Calculated properties

| Compound | Symmetry | System | Method | Remark | Result |
|---|---|---|---|---|---|
| monoclinic lithium silver oxide (Li$_5$AgO$_4$) | C2/m, monoclinic | - | DFT (PBEsol) | - | strong-absorption edge at α = 10 × 10⁴ cm⁻¹ 2.089 eV; reflectivity at 589 nm 28.38 %; n(589 nm) 3.187; optical extinction coefficient at a wavelength of 589 nm 0.517; n(193 nm) 1.425; optical extinction coefficient at a wavelength of 193 nm 0.712 |
| orthorhombic Ti-Nb-Al compound Ti$_2$NbAl$_3$ | Cmmm, orthorhombic | (100) facet, 9.9 Å slab | DFT (PBEsol) | - | specific surface energy 1.9 J m⁻² |
| Nb4Rh | R-3m | - | HSE06 hybrid DFT | doubtful: it includes the strain energy of another functional's geometry | ΔE$_f$ -0.2 eV atom⁻¹ |
| InGaZnO4 | R3m | As substituting for In, 1 in 4 | r2SCAN meta-GGA | - | unit cell dimension a 3.324 angstrom; c-axis length 25.88 angstrom; average distance from the dopant site to its 6 nearest neighbors 2.247 angstrom; relative change in mean atomic volume 0.875 % |